formula, symmetry, case, functional, remark, stored energy E_stored of the displacement damage after structural relaxation [eV]
cubic SiC, F4̄3m, "primary C recoil, E_recoil = 22.6 eV, single run, T = 0 K, N = 184 atoms, CN = 4 (Si), PKA direction [1 0.08 0.09], 55° off the PKA→Si bond vector, impact parameter b = 0.5 Å to C 4.3 Å ahead", DFT-r2SCAN, not checked against measurements, 11.70
Si₃N₄, -, "primary Si recoil, β-Si₃N₄ phase, one run, 74 eV primary knock-on atom with 4 bonds to N, 182 atoms, T = 0 K, initial velocity tilted ~3° from [1̄010] and at 55° to one of its bond vectors, aimed 0.9 Å off the N atom 3.2 Å ahead", RPBE on r2SCAN geometries, not checked against measurements, 16.24
HfO₂ (hafnium oxide), -, "primary O recoil, monoclinic baddeleyite structure, axes a < b < c, β = 99°, bonded to 4 Hf, 192-atom cell at 0 K, kicked along [-1 0.34 0.28], 20° from pointing at a bonded neighbour, on a line that passes 0.7 Å from the Hf atom 2.0 Å ahead, one trajectory after a recoil of 29.7 eV", PBEsol on r2SCAN geometries, not checked against measurements, 4.74
SiO2, -, "recoiling Si atom, α-quartz structure, bonded to 4 O, 180-atom cell at 0 K, kicked along [-0.76 1 -0.24 0.7], 9° from pointing at a bonded neighbour, on a line that passes 0.2 Å from the O atom 1.6 Å ahead, one trajectory after a recoil of 29.7 eV", DFT-r2SCAN, not checked against measurements, 8.96
cubic ordered Si₀.₅Ge₀.₅, F4̄3m, "primary Ge recoil, E_recoil = 24.8 eV, single run, T = 0 K, N = 144 atoms, CN = 4 (Si), PKA direction [0.75 0.4 1], 54° off the PKA→Si bond vector, impact parameter b = 1.3 Å to Ge 3.7 Å ahead", PBEsol on r2SCAN geometries, "not checked against measurements; may depend on the cell's size, as an interstitial ended nearer an image of its vacancy", 5.16